Simulation summary

We ran HSE06-D3(BJ)//r²SCAN+rVV10 on a neutral Sb atom on N's site in clean Al-adatom AlN(000-1)-(2×2) surface (1.00 nm² slab cell) (remark: r2SCAN+rVV10 missed its lab check; includes a rearrangement of the surface) and found that its ΔE_seg, 5th atomic layer → outermost-layer site bearing an adatom (< 0 if favourable) is -5.82 eV, its segregation energy from the fifth atomic layer to a threefold site in the top atomic layer (negative if favorable) is -4.98 eV and its seg. energy (5th → 3rd atomic plane, negative if the 3rd is preferred) is -2.58 eV.
When a neutral As atom on N's site in clean AlN(000-1)-2×2 with Al adatoms (1.00 nm² cell) is calculated with HSE06-D3(BJ)//r²SCAN+rVV10 (remark: r2SCAN+rVV10 missed its lab check), the ΔE_seg, 5th atomic layer → outermost-layer site bearing an adatom (< 0 if favourable) is -3.31 eV, the segregation energy from the fifth atomic layer to a threefold site in the top atomic layer (negative if favorable) is -2.54 eV and the seg. energy (5th → 3rd atomic plane, negative if the 3rd is preferred) is -1.83 eV.